Simulation summary

Compound, Space group, Case, Theory, Theoretical energy band gap [eV], lab value
wurtzite GaN, P63mc, -, PBE0, 3.9, "band gap = 3.5 eV (2H, 2 K, gap at Gamma)"
MnBiSbSe₄, -, atomically thin sheet, LAK, 1.1, -
PbSnO₂, "R3m, #160", -, HSE06@PBE, 1.7, -
tungsten diselenide, -, "atomically thin sheet, on the lattice of WS2", DFT-PBE, 1.4, -
K2AgGaH6, Fm-3m, at 3 GPa, HSEsol, 0.0, -
ordered Si₀.₆₂₅Ge₀.₃₇₅, "P4̄3m, #215", +1.2% biaxial strain in the (111) plane, PBE0@PBE, 1.6, -
wurtzite cadmium sulfide, -, -1% biaxial strain in the (10-10) plane, DFT-r2SCAN, 1.5, unstrained CdS (P63mc): band gap = 2.4 eV (bulk)
Na₂Hf₂O₅, "P4/mmm, #123", -, DFT-PBE, 2.0, -